Formula; Symmetry; Case; Method; Remark; Energy of formation [eV/atom]; experimental value
YSc2AlN4 (yttrium scandium aluminum nitride); P4mm, #99; -; MACE-MPA-0 (machine-learned potential); -; -1.52; -
LuNbS4 (lutetium niobium sulfide); I-4m2, #119; -; r²SCAN; doubtful: it includes the strain energy of another functional's geometry; -1.41; -
2H-ZnS; -; started as wurtzite; RPBE; doubtful: it includes the strain energy of another functional's geometry; -0.75; ZnS (zinc blende, F-43m): formation enthalpy -49.2 kcal/mol (298 K)
RbFeZrF7 (rubidium iron zirconium fluoride); Cmcm, #63; -; PBE+U; -; -3.50; -
SnS (tin sulfide); P63/mmc, #194; -; PET-MAD-S 1.6 (machine-learned potential); -; -0.36; SnS (Pnma): formation enthalpy -100 kJ/mol (298 K)
LiBaBiTeO6; F-43m, #216; -; GGA-PBE; -; -1.62; -
Mn2PF; R-3m, #166; -; GGA-PBEsol; not the ground state; -0.57; -
InTlSe2 (indium thallium selenide); I4/mcm, #140; -; DFT-LDA; -; -0.18; -
Co-In-Ni compound Co2InNi; Cmmm, #65; -; revTPSS; doubtful: it includes the strain energy of another functional's geometry; 0.26; -
InAlPAs; R3m, #160; -; PBEsol+D3; -; -0.34; -
La3YO6; Pm; -; DFT-LDA; doubtful: it includes the strain energy of another functional's geometry; -3.77; -
Pb3ZrTi2O9 (lead zirconium titanium oxide); P4/mmm, #123; -; SevenNet-l3i5 (machine-learned potential); -; -2.30; -